| formula | space group | system | theory | remark | result |
|---|---|---|---|---|---|
| Ba8Ge2AsP | I4/mmm | - | mBEEF | - | calculated Eg 0.0 eV |
| MgNbAl4 | F-43m | - | r²SCAN | - | lowest q = 0 optical phonon frequency ν_opt (minus sign if imaginary) 113.1 1/cm |
| Ga2Al2As3Sb | Cmm2 | +3% uniaxial strain along [010] | HSE | - | mean atomic volume 25 Å³/atom |
| MoNb | Fd-3m | on the lattice of TaNb | GGA-PBEsol | doubtful | average vF 6.450 10⁵ m/s |
| Sc3ZrAs2 | P-4m2 | - | DFT-LDA | - | mean atomic volume 19 Å³/atom |
| MgHgSn2P4 | I-4 | +1.6% uniaxial strain along [001] | r²SCAN | without LO-TO splitting | highest Γ-point phonon frequency 364 1/cm |
| ZnSnBi2 | R3m | - | HISS+SOC | - | calculated Eg 0.0 eV |
| Lu2SnN | R-3m | - | SevenNet-l3i5 (machine-learned potential) | - | E_f -1.3 eV atom⁻¹ |